Computed values

CoAuCu4Sn6 (C2/m, #12)
functional: DFT-r2SCAN
shortest distance between two atoms: 2.483 Å

SrAg7Zn5 (C2, #5), Ga_Zn (next to 6 Ag and 4 Zn), substitution level 1/10
functional: DFT-r2SCAN
substitution energy: -0.04 eV

(001) CoNiSi surface (Pnma, #62), thickness t = 7.0 Å
functional: DFT-r2SCAN
density of states within about 0.2 eV of the Fermi level: 0.713 states/eV per atom

V2WTa2C5 (R3m, #160), neutral W_Ta (site 1 of 2), calculated in a cell of 40 atoms
functional: SOGGA
remark: doubtful: the cells may differ in a second way, such as a distortion that only some of them made, so their differences needn't come from the stated change
density of states within about 0.4 eV of the Fermi level: 0.454 states/eV per atom

ZnMoF6 (C2/m), sheet, 1 layer
functional: r²SCAN+rVV10
mean distance to the nearest neighbour: 1.967 Å
height between the outermost atoms: 2.474 Å
lattice constant a: 6.291 Å
lattice constant b: 7.931 Å

MgAg3In3 (R-3), (10-11) surface, 12.7 Å film
functional: DFT-HSE06
theoretical band gap: 0.00 eV

(100) Ba2Au2Sn surface (Immm, #71), thickness t = 7.1 Å
functional: HSEsol
work function: 2.74 eV

NiCuGa4 (Fmmm, #69), Li_Ni, substitution level 1/4
functional: DFT (LDA)
remark: doubtful: it includes the strain energy of another functional's geometry
substitution energy: 0.86 eV